Computed values

Within r2SCAN+SOC, electrons in KH4F5 (space group I41/a) is found to have a Seebeck coefficient S at T = 300 K and doping concentration 1e+18 cm⁻³ of -436 uV/K, a Seebeck coefficient S at T = 300 K and doping concentration 1e+19 cm⁻³ of -242 uV/K and a Seebeck coefficient S at T = 300 K and doping concentration 1e+20 cm⁻³ of -85 uV/K.